Compound	Space group	Case	Method	Remark	Result	experiment
PtB	I4$_1$/amd	-	DFT-HSE06	-	calculated band-gap energy 0.0 eV	-
LuFeSi	Cmcm	-	DFT-HSE06	doubtful: it relaxed to a cell whose proportions differ from the given one's by over 8%	calculated band-gap energy 0.0 eV	-
HfPdCo	I4mm	-	DFT (LDA)	-	magnetic moment 0.3 μ_B/atom	-
SiSn	P$\bar{3}$m1	+2% uniaxial strain along [11-20], other dimensions held	DFT-r2SCAN	-	strain energy 4.082 meV per atom; uniaxial stress (tension positive) 2.379 GPa	-
RhCo$_3$Ag$_3$Pt	P$\bar{4}$m2	-	BEEF-vdW	-	spectral reflectance at 589 nm 69.44 %; refractive index n (λ = 589 nm) 2.047; k at 589 nm 4.185; refractive index n (λ = 193 nm) 1.079; k at 193 nm 1.529	-
RhZn$_7$	Fm$\bar{3}$m	on the lattice of RhPd7	MACE-MPA-0 (machine-learned potential)	-	polycrystalline longitudinal sound velocity 3.652 km s⁻¹; isotropic aggregate V$_S$ 1.834 km s⁻¹; θ$_D$ from elastic constants 246.8 K	-
VTi$_2$Pt$_2$S$_{10}$	P$\bar{3}$m1	-	r2SCAN+D3(BJ)	-	average volume per atom 19 Å3/atom	-
C$_4$H$_{24}$Cl$_2$N$_8$NiO$_8$Se$_4$	P$\bar{1}$	-	rVV10	without LO-TO splitting	top zone-centre optical mode 3328 cm⁻¹	-
NaKIn$_2$O$_2$	Cm	-	MS-PBEl	doubtful: the gap is so narrow that the bands may be inverted	hole eff. mass (directional harmonic avg.) 0.786 mₑ	-
RuFeP$_2$	P2$_1$/m	+1% biaxial strain in the (001) plane	PBEsol+DMFT	-	maximum long-time d-shell magnetic moment in the paramagnetic phase 0.302 μ_B; largest equal-time local magnetic moment of any d shell 1.650 μ_B; mass enhancement m*/m 1.409	-
Zr$_3$FeSe$_6$	R$\bar{3}$	-	DFT-PBEsol	-	D(E) averaged from about 0.2 eV below to about 0.2 eV above E$_F$ 0.594 states/eV per atom; spin polarization near E$_F$ -50.30 %; maximum local spin moment 2.607 μ_B	-
ZnSiP2	Pna21	-0.75% uniaxial strain along [100]	DFT-HSE06	-	a-axis length 6.418 Å; unit-cell parameter b 7.615 Å; lattice constant c 6.214 Å; D$_{calc}$ 3.399 g/cm^3; mean nearest-neighbour distance 2.269 Å; minimum first-shell coordination distance d$_{min}$ of Si 2.232 Å	unstrained ZnSiP2 (I-42d): density = 3.39 g/cm³ (X-ray)
Nb$_2$VSnSe$_8$	P3m1	-	rev-vdW-DF2	-	D$_{calc}$ 6.010 g/cm^3; mean nearest-neighbour distance 2.612 Å; a-axis length 3.559 Å; lattice constant c 24.86 Å; ⟨d⟩ from the Nb site to its 6 NNs 2.627 Å	-
FeIr7	Fm-3m	-	WC	not the ground state	magnetic moment 0.4 μ_B/atom	-
CoNi	Pnma	-	r2SCAN+rVV10	-	magnetic moment 1.3 μ_B/atom	Co0.5Ni0.5 (alloy, Fm-3m): saturation moment per atom = 1.14 μB
Ge$_4$SeTe$_3$	Pm	-0.8% uniaxial strain along [100]	GW (G₀W₀@HSE06)	-	calculated band-gap energy 0.3 eV	-